Calculated properties

Q: What does DFT-r2SCAN give for Y9C [P63/mcm]?
A: The net magnetic moment is 0.00 μB per atom.

Task: estimate the r2SCAN+D4 result for CdGaBiSe [P-6m2].
Answer: density 6.63 g/cm³, energy above competing phases 280 meV/atom and states at Fermi level 0.34 per eV per atom

Task: estimate the DFT-r2SCAN result for TbPtIn [P-62m].
Answer: volume 21.7 Å³ per atom

Q: What does LDA against the same mixture give for Nb2MoSi2 [P4/mbm] (compare: mixture)?
A: The energy in LDA above the mixture of its competing phases is 40 meV per atom.